DFT results

* Rb2Tl2Te2Se (C2/m, monoclinic): r²SCAN+rVV10 mean Bader basin volume (Rb) 30.9 Å³, mean Bader basin volume (Tl) 32.6 Å³, mean Bader basin volume (Te) 51.8 Å³, mean Bader basin volume (Se) 40.5 Å³
* Co2CrS4 (Imma, orthorhombic): r²SCAN volume 16.2 Å³ per atom